Computed values

## NiAs-type AlAs, Re_Al center, site fraction 1/36
rev-vdW-DF2 results
remark: doubtful
DOS near EF (about ±0.4 eV): 0.308 states/eV per atom

## V2AlC MAX phase (space group #194), Ge_C center, site fraction 1/8
OFR2 results
DOS near EF (about ±0.4 eV): 0.623 states/eV per atom

## cubic La3Sb (space group #221), Si_Sb center, site fraction 1/8
SG4 results
DOS near EF (about ±0.4 eV): 1.183 states/eV per atom

## tetragonal MnRu5Al4 (space group #123), neutral V_Ru center (site 2 of 3), supercell size: 40 atoms
PBEsol results
DOS near EF (about ±0.4 eV): 0.753 states/eV per atom
spin polarisation near the Fermi level: 21.24 %
net spin magnetic moment per cell: 9.09 Bohr magnetons
largest atomic spin magnetic moment: 2.555 Bohr magnetons

## rhombohedral La2PtAl (space group #160), Sn_Al center, site fraction 1/8
PBEsol results
DOS near EF (about ±0.4 eV): 0.689 states/eV per atom

## hexagonal CaPd3Au2 (space group #191), Sr_Ca center, site fraction 1/6
HSE06 results
DOS near EF (about ±0.4 eV): 0.342 states/eV per atom

## ScZr4N (space group P-1)
HSE12s results
DOS near EF (about ±0.4 eV): 0.687 states/eV per atom

## orthorhombic HfZr5In6 (space group #71)
r²SCAN+SOC results
DOS near EF (about ±0.4 eV): 0.604 states/eV per atom

## monoclinic WSnS4 (space group #12)
r²SCAN+D3(BJ) results
DOS near EF (about ±0.4 eV): 0.309 states/eV per atom

## Ti3Sn (space group Pm-3m), As substituting for Ti, 1 in 24
optB88-vdW results
DOS near EF (about ±0.4 eV): 1.367 states/eV per atom

## Hf2Mo3Ge4 (space group P21/c)
HISS results
DOS near EF (about ±0.4 eV): 0.466 states/eV per atom

## rhombohedral Ag2RhCl6 (space group #148), neutral O_i center, supercell size: 36 atoms
LDA results
DOS near EF (about ±0.4 eV): 0.708 states/eV per atom

## cubic Cr23C6 (space group #225), Al_Cr center (4-fold site), site fraction 1/23
HSE06 results
DOS near EF (about ±0.4 eV): 0.591 states/eV per atom

## orthorhombic FeCoAl12 (space group #38), neutral Co_Al center (next to 10 Al and 1 Fe), supercell size: 28 atoms
PBEsol results
DOS near EF (about ±0.4 eV): 0.365 states/eV per atom

## tetragonal RuCoAl2 (space group #123)
AM05 results
DOS near EF (about ±0.4 eV): 0.726 states/eV per atom

## triclinic SrLaGa2 (space group #2), neutral Sr_i center, supercell size: 32 atoms
HSE03 results
DOS near EF (about ±0.4 eV): 0.567 states/eV per atom

## tetragonal MgTaRh2 (space group #139), neutral V_Mg center, supercell size: 32 atoms
PBEsol results
DOS near EF (about ±0.4 eV): 0.400 states/eV per atom

## WV2O6 (space group P42/mnm), Sn substituting for V, 1 in 8
SOGGA results
DOS near EF (about ±0.4 eV): 0.482 states/eV per atom
spin polarisation near the Fermi level: 66.87 %
net spin magnetic moment per cell: 14.86 Bohr magnetons
largest atomic spin magnetic moment: 1.795 Bohr magnetons

## CaLaPd5As2 (space group P4/mmm), neutral Pd interstitial, 36-atom cell
r2SCAN results
DOS near EF (about ±0.4 eV): 0.353 states/eV per atom

## cubic NbIr3 (space group #221), Zn_Nb center, site fraction 1/8
OFR2 results
DOS near EF (about ±0.4 eV): 0.529 states/eV per atom

## monoclinic Ga6N3As2Sb (space group #8), Ge_Ga center (site 4 of 6), site fraction 1/18
HSE06 results
DOS near EF (about ±0.4 eV): 0.027 states/eV per atom

## orthorhombic Zr3AlC (space group #63), Na_Zr center (15-fold site), site fraction 1/18
r²SCAN+SOC results
DOS near EF (about ±0.4 eV): 0.614 states/eV per atom

## monoclinic Cu3SnSb (space group #11)
r2SCAN results
DOS near EF (about ±0.4 eV): 0.352 states/eV per atom
shear modulus (VRH average): 19.85 GPa
Young's modulus E in the Hill approximation: 55.68 GPa
highest zone-center phonon frequency of the computed cell: 180.4 cm^-1
Poisson's ratio (Hill): 0.403
longitudinal sound velocity vl (polycrystalline): 3.804 km/s

## tetragonal LaInO (space group #129), neutral In_La center, supercell size: 24 atoms
AM05 results
DOS near EF (about ±0.4 eV): 0.385 states/eV per atom